First-principles data

At the TM level, Ca₂SiSe₄ (P2₁/m) shows a hole mass (harmonic mean over directions) of 0.569 m_e.

According to r²SCAN, CrTi₂NbN₄ (R3m) (fixed CrV₂NbN₄ cell) has a mean distance to the nearest neighbour of 2.094 Å and a mean distance from the Ti site to its 6 nearest neighbours of 2.106 Å.

According to HSE12, AcFeO₆Br (P312) has a largest spin moment on one atom of 2.029 μB.

According to PBEsol, NdTeF (P4/nmm) has a density of states within about 0.2 eV of the Fermi level of 2.744 states/eV per atom, a spin polarisation near the Fermi level of 94.39 % and a largest spin moment on one atom of 3.007 μB.

At the LDA level, Fe₇Ni (Pmmm) ((001) plane strained biaxially by -2.25%) shows a net moment of 2.1 μB per atom.

At the MACE-MPA-0 (machine-learned potential) level, Ag₃AuS₂ (R32) (remark: without LO-TO splitting) shows a top optical phonon of 347 cm⁻¹.

At the SevenNet-l3i5 (machine-learned potential) level, Al₅GaP₅As (Pmm2) (remark: without LO-TO splitting) shows a top optical phonon of 424 cm⁻¹.

According to DD-RSH-CAM, MgZn₅Se₂Te₄ (P3m1) ((0001) plane strained biaxially by +1.2%) has a theoretical smallest direct gap of 1.944 eV.

According to PBEsol, Ag₂Cu₇ (P-31m) (remark: without LO-TO splitting) has a top optical phonon of 236 cm⁻¹.

At the SCAN level, Ta2S5 (Cmmm) shows a density of states within about 0.2 eV of the Fermi level of 0.511 states/eV per atom.

At the r2SCAN+D4 level, CH₇N₇O₄ (Pc) (remark: doubtful) shows a mean electron mass of 6.67 electron masses.

At the r²SCAN level, ordered Hg₀.₅Zn₀.₅SiO₃ (P3m1) shows an onset of strong absorption (10 per μm) of 3.032 eV, a reflectance at 589 nm of 15.22 %, a refractive index at 589 nm of 2.257, an extinction coefficient at 589 nm of 0.200, a refractive index at 193 nm of 2.065 and an extinction coefficient at 193 nm of 0.734.

According to LDA, Mg₆CdAl (P4/mmm) has a density of states within about 0.2 eV of the Fermi level of 0.395 states/eV per atom.

According to Tersoff (force field), zinc-blende SiGe (F-43m) has a volume of 21 Å³ per atom.

According to HSE06, ZnInN (P4/nmm) has a density of states within about 0.2 eV of the Fermi level of 0.259 states/eV per atom.

At the HSE06 level, SbIn3S4Te2 (Cm) shows a shortest distance from Te to its first shell of neighbours of 2.723 Å and a longest distance from Te to its first shell of neighbours of 3.023 Å.

At the HSE06 level, CuAgSi₄As₆ (Cm) (fixed CuAgSi₄P₆ cell) (remark: doubtful: a control may not isolate what it is meant to, or may not be quite as described) shows a theoretical smallest direct gap of 0.766 eV.

According to OFR2, Fe₂Pd₇ (P-31m) (fixed Fe₂Ni₇ cell) has a net moment of 0.8 μB per atom.

According to PET-OMat-S (machine-learned potential), CoNiB (Aem2) ((100) plane strained biaxially by +0.75%) has an energy relative to the unstrained cell of 1.307 meV/atom and a mean in-plane stress, positive in tension of 3.212 GPa.

According to vdW-DF-cx, ordered Ga₀.₅Al₁.₅NP (P3m1) (remark: doubtful: it includes the strain energy of another functional's geometry) has an energy of formation of -0.6 eV per atom.

According to HSE06+D3(BJ), C7H5NS5 (P-1) (-1.5% uniaxial strain along [100]) has a theoretical band gap of 1.7 eV.

According to AM05, HfVN₂ (Pmmn) (remark: not the ground state; doubtful: it includes the strain energy of another functional's geometry) has an energy of formation of -1.4 eV per atom.

At the r²SCAN level, ordered K₀.₅Rb₂.₅AuBr₂ (C2/m) shows a shear modulus (Hill average) of 6.66 GPa, a Young's modulus (Hill average) of 17.13 GPa, a Poisson's ratio (Hill average) of 0.286, a longitudinal speed of sound in a polycrystal of 2.358 km/s and a transverse speed of sound in a polycrystal of 1.292 km/s.

At the HSE06+D3 level, SO₂ (Aea2) shows a mean electron mass of 2.77 electron masses.